Computed values

Within rigid-ion Morse (force field), ZrTiO4 (Pmmm) (+2% uniaxial strain along [001]) is found to have a V/N of 11.9 Å^3/atom.

Within DFT-PBEsol, Hg2SSe (P3m1) is found to have a V/N of 27.3 Å^3/atom.